Simulation summary

tetragonal CaPdF4 [I4/mcm] by r2SCAN+rVV10 → bulk modulus 91 GPa
monoclinic SrBi2O4 [C2/m] by r2SCAN+rVV10 → bulk modulus 31 GPa